First-principles data

Task: estimate the a learned potential, quasi-harmonic to first order, on a structure that the potential relaxed and DFT didn't result for Ru3La2Si5 (Ibam, #72).
Answer: thermal expansion along c at 300 K by a learned potential 13.3 10⁻⁶/K

Q: What does r²SCAN+rVV10 give for BiAu2K (P4/nmm, #129)?
A: The formation energy is -0.20 eV/atom.

Q: What does r²SCAN give for GaMg3H (Pm-3m, #221)?
A: The net magnetic moment is 0.00 μB/atom.

Q: What does r²SCAN give for SrOHF (Pmn21, #31)?
A: The calculated band gap is 5.27 eV.

Q: What does r²SCAN give for TiLiSi (P4/nmm, #129)?
A: The net magnetic moment is 0.00 μB/atom.

Task: estimate the r²SCAN+rVV10 result for TaNaSi2P4 (R3m, #160).
Answer: net magnetic moment 0.00 μB/atom

Q: What does r²SCAN, from the optical spectrum give for Pd2SbPo (P-6m2)?
A: The plasma energy of the free electrons is 6.08 eV.

Q: What does r²SCAN give for AuGa8 (I4/mmm)?
A: The net magnetic moment is 0.00 μB/atom.

Task: estimate the r²SCAN result for HfSc3C2 (R-3m, #166).
Answer: volume 17.2 Å³/atom

Task: estimate the optB86b-vdW result for BiHg2F5 (Amm2).
Answer: calculated least direct gap 3.29 eV

Task: estimate the r²SCAN result for InBO2 (R-3c, #167).
Answer: density 4.04 g/cm³, energy above competing phases 187 meV/atom and cohesive energy 5.39 eV/atom

Q: What does r²SCAN give for WY2O6 (P212121, #19)?
A: The electronic permittivity is 4.28, the lowest optical vibration is 35 cm⁻¹ and the highest vibration at Γ, with the longitudinal shift is 842 cm⁻¹.